[r2SCAN] Hf2PdP2 in P63/mmc: ρλ along the worst axis = 44.1 ×10⁻¹⁶ Ω m²